Within binary-encounter-Bethe (BEB) theory on Hartree-Fock orbitals with an ωB97M-V threshold, gaseous GeHMeCl2 (name: dichloro(methyl)germane) (remark: not checked against measurements) is found to have a ⟨σ_ion v⟩ for Maxwellian electrons at kT_e = 2 eV of 1.8e-16 m³/s, a ⟨σ_ion v⟩ for Maxwellian electrons at kT_e = 3 eV of 1.9e-15 m³/s, a ⟨σ_ion v⟩ for Maxwellian electrons at kT_e = 5 eV of 1.5e-14 m³/s and a ⟨σ_ion v⟩ for Maxwellian electrons at kT_e = 10 eV of 8.3e-14 m³/s.
Within GGA-PBEsol, hexagonal tantalum nitride TaN [P-6m2] (WC-type, (0001)[1-100] shear under a constant hydrostatic pressure of 4 GPa, other stress components relaxed, stress and strain relative to the hydrostatic state) is found to have a shear component of the Cauchy stress at an imposed shear strain of 15.5% of 30.0 GPa, a shear component of the Cauchy stress at an imposed shear strain of 17.5% of 29.2 GPa and a shear component of the Cauchy stress at an imposed shear strain of 21% of 26.1 GPa.
In the lab, Ir (fcc, Fm-3m) shows a work function of 5.3 eV (polycrystal). the cubic Ir (553) surface [Fm-3m] (unreconstructed (111) vicinal) was studied in RPBE on rescaled PBEsol geometries (remark: not checked against measurements), where its E_vac − EF equals 5.08 eV.
A surface Rh atom (bonded to H and 9 Rh, and to C of the adsorbate; level with the adsorbate-free surface's top heavy atom) beside reacted SiMe3Cl (split into C2H6Si (on Rh), CH3 (on Rh) and Cl (on Rh)) on pristine rhodium (111) substrate (at a coverage of 1.01/nm²) was studied in r2SCAN on r2SCAN+rVV10 geometries (remark: other products may be lower), where its ground-state QTAIM charge of Rh equals 0.04 e and its atoms-in-molecules (AIM) charge on Rh with the core vacancy present and its charge counted equals -0.08 e.